Calculated properties

| Formula | Symmetry | Case | Method | Remark | Volume per atom [Å³ per atom] |
|---|---|---|---|---|---|
| cubic Ni4CoNb | F-43m, cubic | - | PET-OMat-S (machine-learned potential) | - | 12 |
| tetragonal HgZnAg2Pd4 | P4/mmm, tetragonal | (1,1) superlattice | HSE12s | doubtful: it relaxed to a cell whose proportions differ from the given one's by over 8% | 16 |
| Fr2ZnCdAs2 | P-6m2 | 1 + 1 superlattice | DFT (PBEsol) | - | 33 |
| monoclinic ScRbSeS | Pm, monoclinic | (3,3) superlattice | PET-OMAD-S (machine-learned potential) | - | 25 |